* MgO [Fm-3m], Pt on Mg's site, neutral, 2 unpaired electrons, 1e20 defects/cm³: PBEsol (partly with r²SCAN force constants) + T-matrix and Boltzmann transport (remark: the same calculation in r2SCAN missed its lab check; leaves out scattering by the defect's spin or reorientation) reduction in lattice thermal conductivity at 300 K 31 %, excess thermal resistivity at 300 K 8.1 m K/kW
* ZB gallium arsenide, B_i, defects of charge +1 at 1 × 10²⁰ cm⁻³, no scattering by free electrons or holes: PBEsol (partly with r²SCAN force constants) + T-matrix and Boltzmann transport (remark: the same calculation in r2SCAN missed its lab check on dopants that give free carriers; the defect's scattering is probably a little low; from a small supercell, whose images affect the defect strongly) reduction in lattice thermal conductivity at 300 K 48 %, excess thermal resistivity at 300 K 25 m K/kW
* rutile GeO2 [P42/mnm], N on O's site, neutral, 1 unpaired electron, 1e20 defects/cm³, averaged over directions: HSE06 (partly with r²SCAN force constants) + T-matrix and Boltzmann transport (remark: the same calculation in r2SCAN missed its lab check; leaves out scattering by the defect's spin or reorientation) reduction in lattice thermal conductivity at 300 K 2.3 %, excess thermal resistivity at 300 K 0.46 m K/kW
* ZnInGaO4 (indium gallium zinc oxide) [R3m], N_O, orientationally averaged, ordered configuration, Ga3Zn1-coordinated O site, defect charge -1, 1×10²⁰ defects per cm³, scattering by free carriers not included: PBEsol (partly with r²SCAN force constants) + T-matrix and Boltzmann transport (remark: the same calculation in r2SCAN missed its lab check on dopants that give free carriers; the defect's scattering is probably a little low; the real, disordered material conducts heat much less well; probably a little high, from the phonon mesh) reduction in lattice thermal conductivity at 300 K 3.6 %, excess thermal resistivity at 300 K 1.6 m K/kW